compound	space group	measured	functional	calculated E_gap [eV]
orthorhombic Cr11Si24As	#22	-	r2SCANh	0.0
beta-brass (ZnCu)	-	band gap = 0 eV (metallic, no gap)	r2SCAN	0.0